Computed values

* ScAg2Sb (space group P4/mmm): r²SCAN density of states within about 0.4 eV of the Fermi energy 0.279 states/eV per atom